LaScRhSi2 (#119) / PET-MAD-S 1.6 (machine-learned potential) / stiffness matrix element C44: 37.10 GPa / Poisson's ratio νH in the Hill approximation: 0.350
HfRu2Ge (#123) / GAM / stiffness matrix element C44: 139.1 GPa / Poisson's ratio νH in the Hill approximation: 0.243 / polycrystalline longitudinal elastic wave velocity vl: 5.502 km/s / polycrystalline transverse sound velocity: 3.204 km/s / elastic Debye temperature θD: 428.1 K
Ta4W5 (#164) / MACE-MPA-0 (machine-learned potential) / stiffness matrix element C44: 126.4 GPa / Poisson's ratio νH in the Hill approximation: 0.341 / polycrystalline longitudinal elastic wave velocity vl: 5.068 km/s / polycrystalline transverse sound velocity: 2.489 km/s / elastic Debye temperature θD: 324.1 K
NiCu2Al4 (I4/mmm) / MACE-MPA-0 (machine-learned potential) / stiffness matrix element C44: 72.34 GPa / Poisson's ratio νH in the Hill approximation: 0.326 / polycrystalline longitudinal elastic wave velocity vl: 6.151 km/s / polycrystalline transverse sound velocity: 3.124 km/s / elastic Debye temperature θD: 430.6 K
Ge2SeTe (#160) / LDA / stiffness matrix element C44: 11.87 GPa / Poisson's ratio νH in the Hill approximation: 0.308
Sr4Zn (#139) / PET-OMAD-S (machine-learned potential) / stiffness matrix element C44: 11.85 GPa / Poisson's ratio νH in the Hill approximation: 0.212 / polycrystalline longitudinal elastic wave velocity vl: 2.983 km/s / polycrystalline transverse sound velocity: 1.803 km/s / elastic Debye temperature θD: 170.9 K
GeBiTe3 (#162) / LDA / stiffness matrix element C44: 15.34 GPa / Poisson's ratio νH in the Hill approximation: 0.274
Cd3Hg2Zn2Se7 (R3m) / Stillinger-Weber (force field) / stiffness matrix element C44: 21.20 GPa / Poisson's ratio νH in the Hill approximation: 0.302 / polycrystalline longitudinal elastic wave velocity vl: 3.769 km/s / polycrystalline transverse sound velocity: 2.009 km/s / elastic Debye temperature θD: 224.8 K